Q: What does r2SCAN give for Ir13O26(O2) (P2/m, no. 10)?
A: The bulk modulus is 246 GPa.

Q: What does r2SCAN give for Zr5NiSb3 (P63/mcm)?
A: The bulk modulus is 124 GPa.